DFT results

Task: estimate the hybrid DFT (HSE06) result for Hf4CO3 (Pm-3m).
Answer: heat of formation -1.83 eV/atom

Q: What does hybrid DFT (HSE06) give for BaPdO3 (P63mc) (remark: doubtful: it includes the strain energy of another functional's geometry)?
A: The heat of formation is -1.49 eV/atom.

Q: What does DFT (r2SCAN) give for cubic MgPd2Al (Fm-3m)?
A: The heat of formation is -0.84 eV/atom.

Q: What does DFT (r2SCAN) give for HfPtNiSi2 (I-4m2)?
A: The heat of formation is -0.79 eV/atom.

Q: What does DFT-LDA give for monoclinic Ga2AlP2N (Cm)?
A: The heat of formation is -0.50 eV/atom.

Task: estimate the vdW-DF-cx result for NaGaH4 (F-43m).
Answer: heat of formation -0.10 eV/atom

Task: estimate the hybrid DFT (HSE06) result for orthorhombic ordered YSb0.2P0.8 (Immm).
Answer: heat of formation -1.73 eV/atom

Task: estimate the PET-OMat-S (machine-learned potential) result for LiAlH2 (Cmcm) (remark: doubtful: it relaxed to a cell whose proportions differ from the given one's by over 8%).
Answer: heat of formation -0.09 eV/atom

Task: estimate the DFT (r2SCAN) result for orthorhombic HfGaZn (Imma).
Answer: heat of formation -0.41 eV/atom

Task: estimate the DFT (r2SCAN) result for rhombohedral Ba2LaTaS6 (R-3).
Answer: heat of formation -2.02 eV/atom

Q: What does PET-OMat-S (machine-learned potential) give for tetragonal CaTl2SiSe4 (I-42m)?
A: The heat of formation is -0.82 eV/atom.

Q: What does vdW-DF3-opt1 give for monoclinic CaMgSc4In6 (C2/m)?
A: The heat of formation is -0.38 eV/atom.

Task: estimate the rVV10 result for monoclinic LiScBr4 (P2/m).
Answer: heat of formation -1.94 eV/atom

Task: estimate the AM05 result for tetragonal KMg4Sb3 (P4/mmm).
Answer: heat of formation -0.43 eV/atom

Task: estimate the DFT (r2SCAN) result for rhombohedral AgRhS2 (R-3m).
Answer: heat of formation -0.49 eV/atom

Task: estimate the DFT (PBEsol) result for monoclinic La2HfZrO7 (Cm).
Answer: heat of formation -3.44 eV/atom